Calculated properties

compound & symmetry & system & theory & remark & result \\
\hline
AgAlGeSe$_{4}$ & I$\bar{4}$, no. 82 & As$_{\mathrm{Se}}$ & the study of a defect (r2SCAN+rVV10, against HSE06's band edges) & - & ΔH$_{f}$ of the defect at E$_{F}$ = E$_{VBM}$ + E$_{g}$/2 in its most favorable growth limit 1.22 eV \\
Cr2TeO6 & P42/mnm & - & r2SCAN+U+rVV10 & - & density 5.84 g/cm3; ΔE vs. competing phases -124 meV atom⁻¹ \\
Hf2Ga3Al & Cmmm & - & r2SCAN & - & E$_{ads}$(H) − E$_{ads}$(N) (r2SCAN) 0.91 eV \\
BiLaSe & P4/nmm, no. 129 & (111)-oriented surface & r2SCAN & - & ionisation energy 3.65 eV \\
Ca$_{6}$CdMg$_{2}$ & P$\bar{6}$2m, no. 189 & - & r2SCAN+rVV10 & - & maximum local magnetic moment 0.08 Bohr magnetons; magnetic polarization J 0.01 T; abs(P(E$_{F}$)) 19 % \\
Cs2Pd2Ag & R-3m & - & r2SCAN+rVV10 & the magnetic order is undecided & maximum local magnetic moment 0.01 Bohr magnetons; magnetic polarization J 0.01 T; abs(P(E$_{F}$)) 18 % \\
SrIn3 & P63/mmc & - & PBEsol & - & magnetic moment per atom 0.00 μB/atom \\
NiSnTh & F$\bar{4}$3m, no. 216 & - & HSE06 & - & calculated electronic band gap 0.56 eV \\
AuBiO$_{2}$ & Cmcm, no. 63 & - & HSE06 & - & volume 20.3 A^3/atom \\
ReTiW$_{2}$ & Immm, no. 71 & (001)-oriented surface & PBEsol & - & E$_{surf}$ 3.30 J/m² \\
beta-cuprous thiocyanate & R3m, no. 160 & - & HSE06 & - & magnetic moment per atom 0.00 μB/atom \\
In$_{31}$S$_{16}$SbSe$_{32}$ & Cm, no. 8 & - & HSEsol & - & volume 32.8 A^3/atom \\